DFT results

Task: estimate the RPBE//r²SCAN+rVV10 result for the reaction C4H12NSi* + H2O → C4H13NSi + OH* at a full inhibitor layer of bis(dimethylamino)dimethylsilane (bound by SiMe2(NMe2)2 → SiC4H12N* + C2H6N*; 1.3 per nm²) on bare W(110) slab (supercell area of 1.48 nm²) (remark: r2SCAN+rVV10 missed its lab check on layers' densities and losses).
Answer: reaction energy (from the separated reactants to the separated products) -0.05 eV and reaction energy (from the separated reactants to the separated products, with the surface annealed) -0.21 eV

Task: estimate the optB88-vdW//rev-vdW-DF2 result for AlH(N(CH3)2)* → Al(N(CH3)2)* + H* on the Al/Ni-terminated NiAl(110) surface (remark: this method puts whole depositions too far uphill).
Answer: reaction energy (each species adsorbed separately) 0.19 eV

Task: estimate the HSE06-D3(BJ)//r²SCAN+rVV10 result for the reaction NH2* + ethanedithiol → C2H5S2* + NH3 (ethanedithiol = 1,2-ethanedithiol) on a-Si3N4 slab terminated by NH2 (4.3 nm⁻²) and NH (4.3 nm⁻²) (supercell area of 1.16 nm²) (remark: not checked against measurements; its edge-sharing tetrahedra may be unusually reactive; one patch of a glass that a learned potential made; the gaseous product is hardly bound there; the slab has a lower form).
Answer: reaction energy (from the separated reactants to the adsorbed products) -0.06 eV

Q: What does r²SCAN+rVV10//rev-vdW-DF2 give for the reaction cyclo[CCH2CH2CHCHCH2CH2CH]* → cyclo[CCCH2CH2CHCHCH2CH2]* + H* on Ru(0001) (remark: not checked against measurements)?
A: The reaction energy (each species adsorbed separately) is -0.59 eV.

Q: What does r²SCAN+rVV10//rev-vdW-DF2 give for CH3CH(CH)CH3_ad → CH3CH(C)CH3_ad + H_ad on Al-terminated γ-TiAl (110) (remark: not checked against measurements; the slab's lower magnetic state isn't used)?
A: The reaction energy (each species adsorbed separately) is -0.46 eV.

Q: What does HSE06-D3(BJ)//r²SCAN+rVV10 give for the reaction HfCp(OMe)3 → Hf(C5H5)(OMe)2* + OMe* (HfCp(OMe)3 = (cyclopentadienyl)trimethoxohafnium) on amorphous HfO2 surface bearing 6.7 OH groups per nm² (supercell area of 1.19 nm²) (remark: not checked against measurements; one patch of a glass that a learned potential made)?
A: The reaction energy (from the separated reactants to the adsorbed products) is -2.46 eV.

Task: estimate the rev-vdW-DF2 result for the decomposition of surface-bound CH3N(CH3)CH2C(CH2)O to surface-bound CH3N(CH3)CHC(CH2)O and hydrogen adatom on Cu(111) (remark: not checked against measurements).
Answer: reaction energy (each species adsorbed separately) 0.41 eV

Task: estimate the r²SCAN+rVV10//rev-vdW-DF2 result for the reaction Si2H6* → SiH3SiH2* + H* on Co/Si-terminated CoSi(100) (remark: not checked against measurements; the slab's lower magnetic state isn't used).
Answer: reaction energy (each species adsorbed separately) -0.54 eV

Q: What does r²SCAN+rVV10//rev-vdW-DF2 give for decomposition of adsorbed SiCl(CH3)3 to adsorbed SiCl(CH3)2 and adsorbed CH3 on the Ir(111) surface (remark: not checked against measurements)?
A: The reaction energy (each species adsorbed separately) is -1.21 eV.

Task: estimate the optB88-vdW//r²SCAN+rVV10 result for the reaction MoCl5 → MoCl4* + Cl* at a full inhibitor layer of aniline (bound by aniline → C6H6N* + ½ H2; 3.4 per nm²) on bare WC(0001), ending in W (supercell area of 0.88 nm²) (remark: not checked against measurements; other bonds change too).
Answer: reaction energy (from the separated reactants to the adsorbed products) -4.20 eV

Task: estimate the rev-vdW-DF2 result for the CHNH* → CH* + NH* reaction on silicon-terminated MnP-type RhSi(011) (axes b < a < c) (remark: not checked against measurements).
Answer: reaction energy (each species adsorbed separately) 1.34 eV

Task: estimate the ωB97M-V//r²SCAN+rVV10 result for the reaction GeCl4 → GeCl3* + Cl* on dried a-SiO2 substrate with strained Si exposed at the surface and free OH at 1.4 groups/nm² (supercell area of 1.45 nm²) (remark: not checked against measurements; one patch of a glass that a learned potential made; the slab has a lower form).
Answer: reaction energy (from the separated reactants to the adsorbed products) -1.04 eV

Q: What does optB88-vdW//rev-vdW-DF2 give for F atom transfer from adsorbed CF3CCHC(CF3)O to the Al-terminated θ-CuAl2(001) surface, leaving CF3CCHC(CF2)O* (remark: not checked against measurements; the surface itself rearranges)?
A: The reaction energy (each species adsorbed separately) is -2.04 eV.

Task: estimate the optB88-vdW//rev-vdW-DF2 result for decomposition of adsorbed CH2CH to adsorbed CH2 and adsorbed CH on the Pt(111) surface (remark: not checked against measurements).
Answer: reaction energy (each species adsorbed separately) -0.01 eV

Q: What does r²SCAN+rVV10//rev-vdW-DF2 give for the reaction MoO2F* → MoO2* + F* on Mo(321) (remark: this method puts whole depositions too far uphill)?
A: The reaction energy (each species adsorbed separately) is -1.10 eV.

Q: What does RPBE//r²SCAN+rVV10 give for the reaction Mg (adatom) + Al (top layer) → Mg (top layer) + Al (adatom) (an adatom's exchange into the top layer) on clean (110)-oriented AlAs surface (surface supercell of 1.36 nm²) (remark: not checked against measurements)?
A: The reaction energy is 0.48 eV and the reaction energy (to the product, at the best site found) is -0.23 eV.

Q: What does RPBE//rev-vdW-DF2 give for the reaction SiN* → N* + Si* on Al-terminated RuAl(100) (remark: not checked against measurements)?
A: The reaction energy (each species adsorbed separately) is 0.01 eV.

Task: estimate the HSE06-D3(BJ)//r²SCAN+rVV10 result for the reaction SiMe3(NMe2) → SiMe3* + NMe2* (dissociative adsorption) on bare rutile SnO2(110) (1.29 nm² cell) (remark: not checked against measurements; charge probably enters the slab's conduction band, so it's sensitive to the k-mesh and method; its electronic state is in doubt; sensitive to the slab's thickness; the path was followed in a higher electronic state).
Answer: reaction energy (from the separated reactants to the product) -2.61 eV

Q: What does optB88-vdW//r²SCAN+rVV10 give for the reaction O-H* + HfCl4 → O-HfCl3* + HCl on a-Si2N2O with NH2, OH and NH surface densities of 1.7, 3.4 and 3.4 nm⁻² (supercell area of 1.18 nm²) (remark: not checked against measurements; its edge-sharing tetrahedra may be unusually reactive; one patch of a glass that a learned potential made; the slab has a lower form)?
A: The reaction energy (from the separated reactants to the separated products) is -0.45 eV.

Task: estimate the rev-vdW-DF2//r²SCAN+rVV10 result for the reaction [C4H9S]* + HfCl4 → Cl* + [C4H9S]HfCl3 at a full inhibitor layer of butanethiol (bound by BuSH + OH* → C4H9S* + H2O; 3.1 per nm²) on amorphous Ta2O5 surface bearing 4.7 OH groups per nm² (supercell area of 1.27 nm²) (remark: not checked against measurements; one patch of a glass that a learned potential made; the slab has a lower form).
Answer: reaction energy (from the separated reactants to the separated products) 0.77 eV

Q: What does r²SCAN+rVV10//rev-vdW-DF2 give for the reaction Rh(cyclo[CH2CH2CHCHCH2CHCHCH])(acac)* → Rh(acac)* + cyclo[CH2CH2CHCHCH2CHCHCH]* on Rh(111) (acac: acetylacetonate) (remark: this method puts whole depositions too far uphill; the slab's lower magnetic state isn't used)?
A: The reaction energy (each species adsorbed separately) is 0.54 eV.

Q: What does RPBE//rev-vdW-DF2 give for the reaction Al(N(CH3)2)2(Cp)* → Al(N(CH3)2)2* + (Cp)* on Al/Co-terminated CoAl(110) (remark: this method puts whole depositions too far uphill; the program warned about an electronic state)?
A: The reaction energy (each species adsorbed separately) is -0.27 eV.

Task: estimate the r²SCAN on r²SCAN+rVV10 geometries result for the reaction Si-O + NH3 → Si-NH2 + H-O of one molecule with one Si-O bond in Si28B6P4O75 glass (a borophosphosilicate with Si, B and P in the atomic proportions 14:3:2) (attack at Si 4-fold coordinated by O, leaving O linked to 1 P and 1 Si with a 137° bond angle, one 1.65 Å bond chosen for low product energy) (remark: the same calculation in r2SCAN+rVV10 missed its lab check on reaction energies; the glass is a bond-switching model).
Answer: reaction energy (from the free gas and the empty glass, negative if favourable) -0.04 eV

Task: estimate the r²SCAN+rVV10 result for the reaction Si-H* + HfCp(OMe)3 → Si-OMe* + HfH(C5H5)(OMe)2 (HfCp(OMe)3 = (cyclopentadienyl)trimethoxohafnium) on H-passivated Si(100)-2×1 with each dimer atom bonded to one H (supercell area of 1.18 nm²) (remark: not checked against measurements).
Answer: reaction energy (from the separated reactants to the adsorbed products) -0.08 eV, reaction energy (from the separated reactants to the separated products) 0.68 eV and desorption energy of the gaseous product 0.76 eV